Simulation summary

Crystal; Case; Functional; Remark; d_min(Ta-Al) at the Ta solute [Å]; d_min(Ta-Cu) at the Ta solute [Å]; Atoms-in-molecules (AIM) charge of the Ta solute atom [e]; Voronoi volume of the Ta solute [Å^3]
Ta_Al substitutional defect at the (101) symmetric [010]-tilt grain boundary in θ-CuAl2; most stable site, solute coverage of 1 atom per 0.92 nm²; r2SCAN; a lower structure of the clean boundary exists; 2.72; 2.78; 0.17; 16.9